First-principles data

PuSb [Fm-3m] (+1.5% biaxial strain in the (001) plane) was studied in r²SCAN, where its calculated E_gap equals 0.0 eV.

Within GGA-PBEsol, Mg3Lu4Al [P4/mmm] (on the lattice of Mg3Sc4Al) is found to have an electronic DOS in a window of about ±0.2 eV centered on the Fermi energy of 0.807 states/eV per atom, a polycrystalline shear modulus in the Voigt-Reuss-Hill approximation of 34.63 GPa, a modulus of elasticity (Hill average) of 89.55 GPa, an elastic stiffness coefficient c11 of 91.85 GPa, an elastic stiffness coefficient c12 of 56.14 GPa and an elastic stiffness coefficient c13 of 66.91 GPa.